Relaxed structures from a DFT study of SiH2Cl2 adsorbed on AlN(0001), with OH on three in four of the top Al atoms and H2O on the rest

They can include metastable forms and reference structures, such as a clean host or a free molecule. Learned potentials proposed many of the starting structures, and made any amorphous part.

A slab (Al48Cl2H26N48O12Si), relaxed in r2SCAN+rVV10 with the first 57 atoms held:
137
Lattice="10.7517 0 0 -5.3759 9.3113 0 0 0 32" pbc="T T F"
H 1.787 0.009 5.001
H -0.886 1.552 5
H 1.787 3.095 5.001
H 7.163 3.113 5
H 4.49 4.656 5.001
H 1.786 6.216 5.001
H 7.163 6.199 5.001
H -0.886 7.76 5.001
H 1.787 9.302 5.001
N 7.169 0.002 6.023
N 4.48 1.552 6.023
N 9.854 1.552 6.022
N 1.793 3.105 6.023
N 7.169 3.102 6.023
N -0.896 4.656 6.023
N 4.478 4.656 6.023
N -3.583 6.209 6.023
N 1.793 6.206 6.023
N -0.898 7.76 6.023
N 4.48 7.759 6.023
N -3.583 9.31 6.023
Al 3.62 0.064 6.588
Al 0.896 1.552 6.617
Al 6.199 1.552 6.587
Al 3.621 3.04 6.587
Al -1.756 3.167 6.588
Al 0.823 4.655 6.587
Al 6.272 4.655 6.618
Al -1.755 6.144 6.587
Al 3.62 6.271 6.587
Al 0.896 7.76 6.617
Al 6.199 7.759 6.587
Al 3.621 9.248 6.588
N 3.584 0 8.482
N 8.96 0 8.482
N 0.896 1.552 8.482
N 6.272 1.552 8.482
N -1.792 3.104 8.482
N 3.584 3.104 8.482
N 0.896 4.656 8.482
N 6.272 4.656 8.482
N -1.792 6.207 8.482
N 3.584 6.207 8.482
N -4.48 7.759 8.482
N 0.896 7.759 8.482
Al 1.792 0 9.071
Al 7.168 0 9.071
Al -0.896 1.552 9.071
Al 4.48 1.552 9.071
Al 1.792 3.104 9.071
Al 7.168 3.104 9.071
Al -0.896 4.656 9.071
Al 4.48 4.656 9.071
Al -3.584 6.207 9.071
Al 1.792 6.207 9.071
Al -0.896 7.759 9.071
Al 4.48 7.759 9.071
N 1.787 0.007 10.94
N 9.852 1.548 10.937
N 7.17 6.199 10.947
N 4.479 7.747 10.943
N 7.162 0.003 10.955
N 4.484 1.556 10.958
N 1.794 3.11 10.961
N 7.163 3.113 10.954
N -0.881 4.651 10.96
N 4.48 4.65 10.959
N 1.789 6.211 10.963
N -0.897 7.76 10.951
Al 3.578 0.008 11.549
Al 6.272 7.756 11.541
Al 3.59 9.3 11.55
Al 0.886 1.559 11.553
Al 6.273 1.564 11.578
Al 3.585 3.101 11.597
Al 8.959 3.097 11.555
Al 0.909 4.658 11.601
Al 6.266 4.661 11.59
Al -1.79 6.199 11.554
Al 3.585 6.2 11.582
Al 0.894 7.763 11.567
N 3.559 0.001 13.427
N 0.87 1.55 13.413
N 8.964 3.093 13.422
N -1.774 6.192 13.434
N -4.47 7.761 13.406
N 3.589 9.279 13.416
N 6.286 1.571 13.476
N 3.584 3.084 13.489
N 0.917 4.666 13.525
N 6.266 4.677 13.474
N 3.583 6.195 13.463
N 0.877 7.782 13.451
Al 1.763 0.003 13.97
Al 7.181 0.01 13.998
Al 9.833 1.529 14.049
Al -0.894 4.633 14.017
Al -0.915 7.761 13.988
Al 4.483 1.527 14.093
Al 1.784 3.066 14.102
Al 7.184 3.134 14.076
Al 4.474 4.647 14.112
Al -3.572 6.229 14.06
Al 1.807 6.243 14.104
Al 4.506 7.736 14.052
O 1.571 0.146 15.802
O 4.493 1.085 15.789
O 9.572 1.279 15.769
O 1.636 2.67 15.797
O 7.415 3.267 15.811
O -1.093 4.467 15.795
O 4.499 4.539 15.842
O -3.293 6.466 15.779
O 1.891 6.624 15.813
O 4.83 7.706 15.779
O -1.134 7.792 15.806
O 1.988 9.155 15.815
H 1.554 1.167 16.016
H -1.991 4.038 16.026
H -2.015 7.307 16.031
H 1.966 8.146 16.039
H 8.22 0.306 16.074
H -1.133 8.751 16.097
H -4.645 9.025 16.096
H 6.682 6.688 16.306
H 5.005 1.56 16.447
H -1.036 1.996 16.392
H 6.79 3.745 16.369
H 4.148 7.387 16.377
H 1.531 3.277 16.557
H -0.462 4.612 16.603
H 1.544 6.078 16.554
Si 4.263 4.651 17.424
H 3.617 5.912 17.828
Cl 0.785 4.723 17.908
H 3.621 3.443 17.968
Cl 6.126 4.732 18.366

A slab (Al48Cl2H26N48O12Si), relaxed in r2SCAN+rVV10 with the first 57 atoms held:
137
Lattice="10.7517 0 0 -5.3759 9.3113 0 0 0 32" pbc="T T F"
H 1.787 0.009 5.001
H -0.886 1.552 5
H 1.787 3.095 5.001
H 7.163 3.113 5
H 4.49 4.656 5.001
H 1.786 6.216 5.001
H 7.163 6.199 5.001
H -0.886 7.76 5.001
H 1.787 9.302 5.001
N 7.169 0.002 6.023
N 4.48 1.552 6.023
N 9.854 1.552 6.022
N 1.793 3.105 6.023
N 7.169 3.102 6.023
N -0.896 4.656 6.023
N 4.478 4.656 6.023
N -3.583 6.209 6.023
N 1.793 6.206 6.023
N -0.898 7.76 6.023
N 4.48 7.759 6.023
N -3.583 9.31 6.023
Al 3.62 0.064 6.588
Al 0.896 1.552 6.617
Al 6.199 1.552 6.587
Al 3.621 3.04 6.587
Al -1.756 3.167 6.588
Al 0.823 4.655 6.587
Al 6.272 4.655 6.618
Al -1.755 6.144 6.587
Al 3.62 6.271 6.587
Al 0.896 7.76 6.617
Al 6.199 7.759 6.587
Al 3.621 9.248 6.588
N 3.584 0 8.482
N 8.96 0 8.482
N 0.896 1.552 8.482
N 6.272 1.552 8.482
N -1.792 3.104 8.482
N 3.584 3.104 8.482
N 0.896 4.656 8.482
N 6.272 4.656 8.482
N -1.792 6.207 8.482
N 3.584 6.207 8.482
N -4.48 7.759 8.482
N 0.896 7.759 8.482
Al 1.792 0 9.071
Al 7.168 0 9.071
Al -0.896 1.552 9.071
Al 4.48 1.552 9.071
Al 1.792 3.104 9.071
Al 7.168 3.104 9.071
Al -0.896 4.656 9.071
Al 4.48 4.656 9.071
Al -3.584 6.207 9.071
Al 1.792 6.207 9.071
Al -0.896 7.759 9.071
Al 4.48 7.759 9.071
N 1.785 0.005 10.939
N 9.851 1.552 10.937
N 7.172 6.197 10.946
N 4.478 7.749 10.944
N 7.159 0.002 10.957
N 4.484 1.556 10.959
N 1.797 3.108 10.957
N 7.16 3.11 10.96
N -0.881 4.652 10.954
N 4.481 4.652 10.961
N 1.791 6.211 10.964
N -0.892 7.759 10.952
Al 3.578 0.006 11.543
Al 6.272 7.752 11.54
Al 3.589 9.304 11.546
Al 0.886 1.56 11.55
Al 6.27 1.558 11.582
Al -1.791 3.105 11.553
Al 3.586 3.102 11.597
Al 0.906 4.655 11.598
Al 6.265 4.664 11.587
Al -1.786 6.197 11.558
Al 3.586 6.202 11.586
Al 0.897 7.759 11.575
N 0.867 1.553 13.408
N 8.954 3.107 13.423
N -1.77 6.193 13.435
N -4.471 7.75 13.402
N -1.817 9.308 13.413
N 3.586 9.291 13.408
N 6.28 1.563 13.495
N 3.589 3.09 13.49
N 0.916 4.656 13.505
N 6.269 4.674 13.477
N 3.588 6.198 13.472
N 0.884 7.775 13.47
Al 1.762 0.001 13.966
Al 7.192 0.001 14.017
Al 9.832 1.539 14.036
Al 7.178 3.129 14.022
Al -0.917 7.761 13.982
Al 4.462 1.524 14.102
Al 1.784 3.066 14.096
Al -0.89 4.637 14.061
Al 4.475 4.649 14.117
Al -3.566 6.23 14.066
Al 1.805 6.223 14.105
Al 4.497 7.751 14.05
O 1.503 0.074 15.785
O 4.478 1.081 15.784
O 9.565 1.395 15.754
O 1.629 2.673 15.788
O 7.395 3.304 15.835
O -1.096 4.396 15.802
O 4.493 4.593 15.846
O -3.247 6.434 15.775
O 1.764 6.528 15.832
O -1.139 7.824 15.796
O 4.691 7.967 15.764
O 2.019 9.148 15.837
H 1.465 1.058 16.023
H 8.289 3.806 16.022
H -2.027 7.342 16.006
H -4.755 8.92 15.995
H 8.257 0.267 16.107
H 2.001 8.169 16.083
H -1.138 8.804 16.059
H -0.923 2.139 16.304
H -0.791 5.049 16.438
H 2.163 2.982 16.534
H 6.702 3.578 16.475
H 2.263 5.998 16.467
H 6.865 6.465 16.506
H 4.731 7.323 16.484
H 4.33 1.623 16.574
Si 4.525 4.575 17.473
H 5.806 3.862 17.782
H 3.29 5.292 17.891
Cl 3.516 2.707 18.239
Cl 5.627 6.423 18.235

A slab (Al48Cl2H26N48O12Si), relaxed in r2SCAN+rVV10 with the first 57 atoms held:
137
Lattice="10.7517 0 0 -5.3759 9.3113 0 0 0 32" pbc="T T F"
H 1.787 0.009 5.001
H -0.886 1.552 5
H 1.787 3.095 5.001
H 7.163 3.113 5
H 4.49 4.656 5.001
H 1.786 6.216 5.001
H 7.163 6.199 5.001
H -0.886 7.76 5.001
H 1.787 9.302 5.001
N 7.169 0.002 6.023
N 4.48 1.552 6.023
N 9.854 1.552 6.022
N 1.793 3.105 6.023
N 7.169 3.102 6.023
N -0.896 4.656 6.023
N 4.478 4.656 6.023
N -3.583 6.209 6.023
N 1.793 6.206 6.023
N -0.898 7.76 6.023
N 4.48 7.759 6.023
N -3.583 9.31 6.023
Al 3.62 0.064 6.588
Al 0.896 1.552 6.617
Al 6.199 1.552 6.587
Al 3.621 3.04 6.587
Al -1.756 3.167 6.588
Al 0.823 4.655 6.587
Al 6.272 4.655 6.618
Al -1.755 6.144 6.587
Al 3.62 6.271 6.587
Al 0.896 7.76 6.617
Al 6.199 7.759 6.587
Al 3.621 9.248 6.588
N 3.584 0 8.482
N 8.96 0 8.482
N 0.896 1.552 8.482
N 6.272 1.552 8.482
N -1.792 3.104 8.482
N 3.584 3.104 8.482
N 0.896 4.656 8.482
N 6.272 4.656 8.482
N -1.792 6.207 8.482
N 3.584 6.207 8.482
N -4.48 7.759 8.482
N 0.896 7.759 8.482
Al 1.792 0 9.071
Al 7.168 0 9.071
Al -0.896 1.552 9.071
Al 4.48 1.552 9.071
Al 1.792 3.104 9.071
Al 7.168 3.104 9.071
Al -0.896 4.656 9.071
Al 4.48 4.656 9.071
Al -3.584 6.207 9.071
Al 1.792 6.207 9.071
Al -0.896 7.759 9.071
Al 4.48 7.759 9.071
N 1.78 0.005 10.944
N 7.17 6.195 10.948
N -0.897 7.763 10.945
N 4.484 7.757 10.942
N 1.793 9.303 10.947
N 4.479 1.556 10.958
N 9.844 1.568 10.954
N 1.797 3.099 10.955
N 7.169 3.11 10.962
N -0.891 4.651 10.964
N 4.485 4.652 10.957
N 1.79 6.208 10.952
Al 3.573 0.002 11.546
Al 6.275 7.748 11.547
Al 0.88 1.558 11.563
Al 6.279 1.55 11.553
Al 3.586 3.11 11.587
Al 8.95 3.116 11.612
Al 0.905 4.65 11.573
Al 6.271 4.654 11.598
Al -1.788 6.207 11.561
Al 3.589 6.207 11.562
Al 0.89 7.755 11.563
Al 3.594 9.31 11.551
N 3.547 0.006 13.426
N 0.858 1.549 13.431
N 6.277 1.521 13.426
N -1.773 6.217 13.431
N 3.593 6.215 13.432
N -4.462 7.742 13.418
N 0.882 7.758 13.444
N 3.597 9.3 13.42
N -1.813 3.141 13.535
N 3.591 3.102 13.49
N 0.927 4.647 13.457
N 6.269 4.662 13.483
Al 4.475 1.53 13.999
Al 1.815 6.22 14.035
Al 4.502 7.751 14.044
Al -3.621 9.306 13.974
Al 1.81 9.291 13.977
Al 9.822 1.551 14.094
Al 1.78 3.074 14.085
Al 7.108 3.091 14.14
Al -0.859 4.699 14.065
Al 4.476 4.676 14.11
Al -3.555 6.207 14.06
Al -0.912 7.771 14.057
O 1.484 0.041 15.804
O 4.535 1.255 15.799
O 9.489 1.315 15.799
O 1.597 2.679 15.779
O 6.475 2.805 15.766
O 4.273 4.949 15.837
O -0.55 5.082 15.812
O -3.234 6.243 15.789
O 1.798 6.338 15.805
O 4.704 7.8 15.794
O -0.851 8.052 15.793
O 1.998 9.166 15.811
H 4.551 0.246 16.011
H 0.295 5.567 16.031
H 8.245 0.335 16.056
H 1.414 1.002 16.083
H 5.377 1.758 16.075
H 8.395 3.875 16.131
H 1.988 8.231 16.127
H -4.715 8.824 16.057
H 2.556 5.866 16.191
H 4.614 6.933 16.212
H 6.808 6.209 16.441
H -1.474 7.575 16.354
H -1.051 1.95 16.497
H 1.738 3.25 16.536
H 4.736 4.395 16.472
H 6.706 3.329 16.551
Si -1.795 4.824 17.103
H -1.529 6.116 17.758
Cl -0.623 3.478 18.27
Cl 6.998 4.618 18.262

A slab (Al48Cl2H26N48O12Si), relaxed in r2SCAN+rVV10 with the first 57 atoms held:
137
Lattice="10.7517 0 0 -5.3759 9.3113 0 0 0 32" pbc="T T F"
H 1.787 0.009 5.001
H -0.886 1.552 5
H 1.787 3.095 5.001
H 7.163 3.113 5
H 4.49 4.656 5.001
H 1.786 6.216 5.001
H 7.163 6.199 5.001
H -0.886 7.76 5.001
H 1.787 9.302 5.001
N 7.169 0.002 6.023
N 4.48 1.552 6.023
N 9.854 1.552 6.022
N 1.793 3.105 6.023
N 7.169 3.102 6.023
N -0.896 4.656 6.023
N 4.478 4.656 6.023
N -3.583 6.209 6.023
N 1.793 6.206 6.023
N -0.898 7.76 6.023
N 4.48 7.759 6.023
N -3.583 9.31 6.023
Al 3.62 0.064 6.588
Al 0.896 1.552 6.617
Al 6.199 1.552 6.587
Al 3.621 3.04 6.587
Al -1.756 3.167 6.588
Al 0.823 4.655 6.587
Al 6.272 4.655 6.618
Al -1.755 6.144 6.587
Al 3.62 6.271 6.587
Al 0.896 7.76 6.617
Al 6.199 7.759 6.587
Al 3.621 9.248 6.588
N 3.584 0 8.482
N 8.96 0 8.482
N 0.896 1.552 8.482
N 6.272 1.552 8.482
N -1.792 3.104 8.482
N 3.584 3.104 8.482
N 0.896 4.656 8.482
N 6.272 4.656 8.482
N -1.792 6.207 8.482
N 3.584 6.207 8.482
N -4.48 7.759 8.482
N 0.896 7.759 8.482
Al 1.792 0 9.071
Al 7.168 0 9.071
Al -0.896 1.552 9.071
Al 4.48 1.552 9.071
Al 1.792 3.104 9.071
Al 7.168 3.104 9.071
Al -0.896 4.656 9.071
Al 4.48 4.656 9.071
Al -3.584 6.207 9.071
Al 1.792 6.207 9.071
Al -0.896 7.759 9.071
Al 4.48 7.759 9.071
N 1.782 0.008 10.947
N 9.848 1.556 10.944
N 7.172 6.197 10.947
N 4.484 7.756 10.947
N 4.485 1.554 10.954
N 1.798 3.105 10.956
N 7.16 3.109 10.95
N -0.883 4.65 10.953
N 4.481 4.655 10.955
N 1.788 6.211 10.961
N -0.896 7.761 10.955
N 1.79 9.305 10.958
Al 3.577 0.01 11.546
Al 6.277 7.749 11.55
Al 0.881 1.565 11.556
Al 6.277 1.556 11.573
Al 3.591 3.103 11.586
Al 8.95 3.111 11.569
Al 0.904 4.652 11.592
Al 6.269 4.657 11.586
Al -1.787 6.193 11.558
Al 3.587 6.207 11.571
Al 0.892 7.758 11.573
Al 3.592 9.307 11.556
N 3.553 0.006 13.426
N 0.859 1.563 13.425
N 8.935 3.119 13.438
N -1.772 6.191 13.433
N 3.587 6.218 13.447
N -4.458 7.748 13.424
N 3.593 9.297 13.434
N 6.288 1.541 13.461
N 3.605 3.09 13.474
N 0.925 4.65 13.49
N 6.267 4.669 13.464
N 0.871 7.766 13.473
Al 1.757 0.012 13.959
Al 9.814 1.563 14.049
Al -0.931 7.758 13.98
Al 1.809 9.306 14.004
Al 4.491 1.525 14.079
Al 1.804 3.071 14.084
Al 7.155 3.119 14.095
Al -0.886 4.634 14.083
Al 4.477 4.668 14.087
Al -3.566 6.205 14.064
Al 1.807 6.217 14.071
Al 4.504 7.756 14.057
O 1.531 0.093 15.794
O 4.519 1.127 15.796
O 9.576 1.556 15.792
O 1.811 2.705 15.809
O 6.888 3.225 15.823
O -0.937 4.477 15.821
O 4.349 4.804 15.83
O -3.382 6.397 15.817
O 1.862 6.48 15.823
O -1.199 7.811 15.803
O 4.692 7.931 15.807
O 1.973 9.04 15.832
H 1.534 1.073 16.044
H -2.072 7.324 16.023
H 1.979 8.018 16.015
H -4.713 8.941 16.027
H -1.047 2.467 16.113
H -1.186 8.768 16.098
H 8.175 0.13 16.18
H 4.945 7.104 16.24
H 5.21 1.56 16.31
H 2.561 3.046 16.31
H 5.065 4.36 16.303
H -0.233 4.882 16.336
H -3.152 5.567 16.257
H 2.595 6.016 16.255
H 7.513 2.823 16.433
H 10.318 0.026 18.182
H 0.001 2.465 18.16
Cl 8.022 1.689 18.732
Si -0.703 1.337 18.788
Cl -0.13 1.26 20.75

A slab (Al48Cl2H26N48O12Si), relaxed in r2SCAN+rVV10 with the first 57 atoms held:
137
Lattice="10.7517 0 0 -5.3759 9.3113 0 0 0 32" pbc="T T F"
H 1.787 0.009 5.001
H -0.886 1.552 5
H 1.787 3.095 5.001
H 7.163 3.113 5
H 4.49 4.656 5.001
H 1.786 6.216 5.001
H 7.163 6.199 5.001
H -0.886 7.76 5.001
H 1.787 9.302 5.001
N 7.169 0.002 6.023
N 4.48 1.552 6.023
N 9.854 1.552 6.022
N 1.793 3.105 6.023
N 7.169 3.102 6.023
N -0.896 4.656 6.023
N 4.478 4.656 6.023
N -3.583 6.209 6.023
N 1.793 6.206 6.023
N -0.898 7.76 6.023
N 4.48 7.759 6.023
N -3.583 9.31 6.023
Al 3.62 0.064 6.588
Al 0.896 1.552 6.617
Al 6.199 1.552 6.587
Al 3.621 3.04 6.587
Al -1.756 3.167 6.588
Al 0.823 4.655 6.587
Al 6.272 4.655 6.618
Al -1.755 6.144 6.587
Al 3.62 6.271 6.587
Al 0.896 7.76 6.617
Al 6.199 7.759 6.587
Al 3.621 9.248 6.588
N 3.584 0 8.482
N 8.96 0 8.482
N 0.896 1.552 8.482
N 6.272 1.552 8.482
N -1.792 3.104 8.482
N 3.584 3.104 8.482
N 0.896 4.656 8.482
N 6.272 4.656 8.482
N -1.792 6.207 8.482
N 3.584 6.207 8.482
N -4.48 7.759 8.482
N 0.896 7.759 8.482
Al 1.792 0 9.071
Al 7.168 0 9.071
Al -0.896 1.552 9.071
Al 4.48 1.552 9.071
Al 1.792 3.104 9.071
Al 7.168 3.104 9.071
Al -0.896 4.656 9.071
Al 4.48 4.656 9.071
Al -3.584 6.207 9.071
Al 1.792 6.207 9.071
Al -0.896 7.759 9.071
Al 4.48 7.759 9.071
N 1.784 0.009 10.942
N -0.893 4.647 10.949
N 1.79 6.217 10.946
N 7.168 6.198 10.939
N -0.896 7.761 10.944
N 7.165 0.008 10.969
N -0.89 1.545 10.953
N 4.487 1.558 10.965
N 1.799 3.101 10.958
N 7.163 3.1 10.957
N 4.48 4.651 10.954
N 4.475 7.761 10.953
Al 3.575 0.008 11.549
Al -1.792 6.202 11.537
Al -4.475 7.755 11.541
Al 8.962 0.002 11.58
Al 0.895 1.557 11.588
Al 6.27 1.56 11.61
Al 3.588 3.104 11.599
Al 8.958 3.09 11.562
Al 0.905 4.658 11.552
Al 6.271 4.653 11.576
Al 3.583 6.203 11.56
Al 0.891 7.764 11.565
N -1.783 3.087 13.435
N 0.905 4.674 13.425
N 6.273 4.657 13.445
N -1.778 6.194 13.413
N 3.577 6.207 13.437
N 6.278 7.741 13.402
N 0.871 7.771 13.445
N -1.819 9.305 13.41
N 0.897 1.565 13.471
N 6.273 1.563 13.533
N 3.59 3.106 13.501
N 3.584 9.302 13.483
Al -0.886 4.646 13.954
Al -3.575 6.203 14.047
Al 1.788 6.22 14.048
Al 4.497 7.74 13.993
Al -0.928 7.76 13.982
Al -3.608 9.298 14.044
Al -0.889 1.549 14.119
Al 4.445 1.52 14.108
Al 1.787 3.126 14.083
Al 7.19 3.137 14.105
Al 4.49 4.672 14.085
Al 1.784 9.303 14.059
O -3.881 9.025 15.745
O 4.188 1.175 15.797
O 9.798 1.526 15.849
O 1.528 3.439 15.795
O 7.384 3.446 15.815
O -0.782 4.506 15.786
O 4.474 4.978 15.82
O -3.354 6.266 15.791
O 1.752 6.492 15.779
O 4.724 7.592 15.811
O -1.233 7.781 15.796
O 1.718 9.015 15.839
H 0.117 4.048 16.008
H -2.062 7.23 16.026
H 5.611 8.038 16.03
H -1.554 3.991 16.125
H 4.73 6.618 16.062
H 1.723 8.02 16.076
H -1.34 8.734 16.074
H 7.367 5.383 16.191
H 1.694 0.347 16.443
H 4.965 4.409 16.42
H 2.195 5.858 16.351
H 4.752 1.474 16.54
H 1.832 2.867 16.507
H 7.083 2.854 16.54
H 6.838 0.321 16.619
Si 9.758 1.458 17.446
Cl 6.326 1.555 17.912
H 9.191 0.204 17.963
H 9.174 2.684 18.02
Cl 0.958 1.494 18.265

A slab (Al48H24N48O12), relaxed in r2SCAN+rVV10 with the first 57 atoms held:
132
Lattice="10.7517 0 0 -5.3759 9.3113 0 0 0 28" pbc="T T F"
H 1.787 0.009 5.001
H -0.886 1.552 5
H 1.787 3.095 5.001
H 7.163 3.113 5
H 4.49 4.656 5.001
H 1.786 6.216 5.001
H 7.163 6.199 5.001
H -0.886 7.76 5.001
H 1.787 9.302 5.001
N 7.169 0.002 6.023
N 4.48 1.552 6.023
N 9.854 1.552 6.022
N 1.793 3.105 6.023
N 7.169 3.102 6.023
N -0.896 4.656 6.023
N 4.478 4.656 6.023
N -3.583 6.209 6.023
N 1.793 6.206 6.023
N -0.898 7.76 6.023
N 4.48 7.759 6.023
N -3.583 9.31 6.023
Al 3.62 0.064 6.588
Al 0.896 1.552 6.617
Al 6.199 1.552 6.587
Al 3.621 3.04 6.587
Al -1.756 3.167 6.588
Al 0.823 4.655 6.587
Al 6.272 4.655 6.618
Al -1.755 6.144 6.587
Al 3.62 6.271 6.587
Al 0.896 7.76 6.617
Al 6.199 7.759 6.587
Al 3.621 9.248 6.588
N 3.584 0 8.482
N 8.96 0 8.482
N 0.896 1.552 8.482
N 6.272 1.552 8.482
N -1.792 3.104 8.482
N 3.584 3.104 8.482
N 0.896 4.656 8.482
N 6.272 4.656 8.482
N -1.792 6.207 8.482
N 3.584 6.207 8.482
N -4.48 7.759 8.482
N 0.896 7.759 8.482
Al 1.792 0 9.071
Al 7.168 0 9.071
Al -0.896 1.552 9.071
Al 4.48 1.552 9.071
Al 1.792 3.104 9.071
Al 7.168 3.104 9.071
Al -0.896 4.656 9.071
Al 4.48 4.656 9.071
Al -3.584 6.207 9.071
Al 1.792 6.207 9.071
Al -0.896 7.759 9.071
Al 4.48 7.759 9.071
N 1.784 0.011 10.945
N 9.849 1.554 10.943
N -3.577 6.201 10.949
N 4.481 7.751 10.942
N 4.484 1.552 10.954
N 1.797 3.107 10.958
N 7.16 3.112 10.951
N -0.886 4.65 10.957
N 4.485 4.653 10.954
N 1.785 6.211 10.96
N -0.896 7.76 10.959
N 1.789 9.306 10.956
Al -4.478 7.755 11.541
Al 3.592 9.303 11.55
Al 3.576 0.008 11.55
Al 0.882 1.565 11.557
Al 6.276 1.558 11.568
Al 3.592 3.103 11.583
Al 8.95 3.106 11.571
Al 0.902 4.654 11.595
Al 6.272 4.662 11.588
Al -1.786 6.194 11.569
Al 3.584 6.203 11.568
Al 0.894 7.759 11.575
N 3.551 0.003 13.434
N 0.861 1.566 13.427
N 8.936 3.103 13.442
N 3.58 6.203 13.44
N -4.469 7.764 13.407
N 3.594 9.283 13.421
N 6.286 1.545 13.453
N 3.607 3.088 13.47
N 0.919 4.65 13.496
N 6.276 4.683 13.471
N -1.767 6.19 13.452
N 0.877 7.772 13.476
Al 1.754 0.01 13.965
Al 7.189 0.002 14
Al 9.815 1.548 14.045
Al 4.5 7.737 14.046
Al -0.921 7.76 13.993
Al 4.494 1.524 14.076
Al 1.805 3.076 14.073
Al 7.154 3.114 14.094
Al -0.893 4.619 14.094
Al 4.479 4.665 14.083
Al -3.562 6.228 14.062
Al 1.802 6.219 14.081
O 1.585 0.187 15.811
O 4.566 1.157 15.798
O 9.597 1.366 15.784
O 1.856 2.698 15.806
O 6.912 3.056 15.825
O -0.994 4.381 15.815
O 4.345 4.776 15.837
O -3.34 6.51 15.798
O 1.832 6.478 15.825
O 4.72 7.725 15.795
O -1.151 7.825 15.819
O 2.042 9.155 15.833
H 1.659 1.216 15.995
H -2.049 7.362 16.028
H 8.269 0.331 16.074
H 2.086 8.184 16.08
H -1.123 8.784 16.101
H -4.66 9.17 16.132
H -1.108 2.213 16.249
H 4.481 6.874 16.189
H 6.621 6.887 16.205
H 5.318 1.556 16.257
H 2.627 3.027 16.282
H 7.529 3.593 16.335
H 5.046 4.287 16.288
H 2.439 5.903 16.307
H -0.461 4.918 16.405
